{"compound": "CaN2Th", "space_group": "I41/amd", "method": "HSE06+D3", "computed smallest direct gap [eV]": 1.82, "density [g/cm^3]": 7.76, "energy above the lowest-energy combination of other phases [meV/atom]": -190}
{"compound": "Cs2CdI4 (cesium tetraiodocadmate)", "space_group": "C2221", "method": "HSE", "computed smallest direct gap [eV]": 4.08}
{"compound": "BaCeO3 (barium cerate)", "space_group": "R-3", "method": "GGA-PBE", "computed smallest direct gap [eV]": 2.32, "expt.": "BaCeO3 (perovskite, Pnma): band gap 3.2 eV"}
{"compound": "zinc-blende InAs", "space_group": "F-43m", "method": "HSE", "computed smallest direct gap [eV]": 0.35, "expt.": "band gap 0.36 eV (zinc blende)"}
{"compound": "BaP4SSi3", "space_group": "I212121", "method": "HSE", "computed smallest direct gap [eV]": 1.17}
{"compound": "Na3AlH6 (sodium aluminum hexahydride)", "space_group": "P21/c", "method": "HSE", "computed smallest direct gap [eV]": 4.01}
{"compound": "Na2Ti5O8N2", "space_group": "Cm", "method": "HSE", "computed smallest direct gap [eV]": 3.55}
{"compound": "O2H5Br", "space_group": "Pm", "method": "HSE", "computed smallest direct gap [eV]": 5.60}
{"compound": "CaICl (calcium chloride iodide)", "space_group": "R-3m", "method": "HSE", "computed smallest direct gap [eV]": 5.43}
{"compound": "BrClCs2F4Os", "space_group": "Fmm2", "method": "r2SCAN+rVV10", "computed smallest direct gap [eV]": 0.75}
{"compound": "Br3S3SbSc2", "space_group": "P21/m", "method": "HSE", "computed smallest direct gap [eV]": 2.48}
{"compound": "CoO(OH) (cobalt oxyhydroxide)", "space_group": "Pca21", "method": "HSE", "computed smallest direct gap [eV]": 3.73}
{"compound": "HfTiSe4", "space_group": "P-3m1", "method": "r2SCAN+rVV10", "computed smallest direct gap [eV]": 0.32}
{"compound": "C3H2N2Cl4", "space_group": "Cm", "method": "r2SCAN+D4", "computed smallest direct gap [eV]": 3.50}
{"compound": "BaMgSi", "space_group": "P21/m", "method": "HSE", "computed smallest direct gap [eV]": 0.26}
{"compound": "OsSe2 (osmium diselenide)", "space_group": "Pa-3", "method": "HSE", "computed smallest direct gap [eV]": 0.64}